{"formula": "LiYF4", "sg": "I41/a", "xc": "rVV10", "density [g/cm³]": 3.91, "experimental value": "density = 3.98 g/cm³ (scheelite)"}
{"formula": "monoclinic Li8PbCd4Sn3Te16", "sg": "Pm, no. 6", "xc": "r2SCAN+rVV10", "bulk modulus [GPa]": 27}
{"formula": "orthorhombic Mo3O8(NO3)2", "sg": "Imm2, no. 44", "xc": "HSE06", "calculated band gap [eV]": 3.1}
{"formula": "HgW2Se2S2", "sg": "Pm", "xc": "r2SCAN", "calculated band gap [eV]": 0.5}
{"formula": "tetragonal CdCl2", "sg": "P42/mnm, no. 136", "xc": "r2SCAN+rVV10", "formation energy [eV/atom]": -1.4, "experimental value": "CdCl2 (R-3m): formation enthalpy = -92.149 kcal/mol (298 K)"}
{"formula": "orthorhombic TlInCl2", "sg": "Amm2, no. 38", "case": "(113) slab", "xc": "r2SCAN+rVV10", "surface energy [J/m2]": 0.3}
{"formula": "monoclinic Pt4CuAl", "sg": "P2/m, no. 10", "case": "(001) slab", "xc": "r2SCAN", "surface energy [J/m2]": 1.1}
{"formula": "tetragonal PdAu6Cd", "sg": "I4/mmm, no. 139", "xc": "r2SCAN", "density [g/cm³]": 16.72, "energy above competing phases [meV/atom]": 12, "cohesive energy [eV/atom]": 3.35, "states at Fermi level [per eV per atom]": 0.30}
{"formula": "monoclinic In5RhTe3O18", "sg": "C2, no. 5", "xc": "r2SCAN+rVV10", "calculated band gap [eV]": 0.9}
{"formula": "orthorhombic Sr2Ca3CdO6", "sg": "Fddd, no. 70", "xc": "r2SCAN", "net magnetic moment [μB/atom]": 0.0}
{"formula": "tetragonal Li4HgCd3S6", "sg": "P42cm, no. 101", "xc": "r2SCAN+rVV10", "density [g/cm³]": 4.28, "energy above competing phases [meV/atom]": 43, "cohesive energy [eV/atom]": 3.10}
{"formula": "CsTa5W4Si18N36", "sg": "P-6", "xc": "PBEsol", "density [g/cm³]": 5.36, "energy above competing phases [meV/atom]": 17, "states at Fermi level [per eV per atom]": 0.15}